First-principles data

At the PBE level, SnHfSiO6 (P2) shows a m_e* of 0.76 m_e.
According to LAK, ordered PbS0.25Se0.5Te0.25 (R3m) (remark: doubtful) has a m_e* of 0.18 m_e.
According to revTPSS, the barium aluminum tin oxide BaAl2SnO6 (I-42m) has a m_e* of 0.23 m_e.
According to PBE+D3(BJ), In2SeS (P-6m2) (+1.6% biaxial strain in the (0001) plane) (remark: doubtful: the gap is so narrow that the bands may be inverted) has a m_e* of 0.07 m_e.